- PS2Sc3 (P-3m1): r²SCAN Sc 3d PDOS at E_F (states/eV/Sc atom) 0.75, P 3p PDOS at E_F (states/eV/P atom) 0.075, S 3p PDOS at E_F (states/eV/S atom) 0.065
- Au8Ca3Sb (R3m): r²SCAN Ca 3d PDOS at E_F (states/eV/Ca atom) 0.24, Au 5d PDOS at E_F (states/eV/Au atom) 0.077, Sb 5s PDOS at E_F (states/eV/Sb atom) 0.046, Sb 5p PDOS at E_F (states/eV/Sb atom) 0.52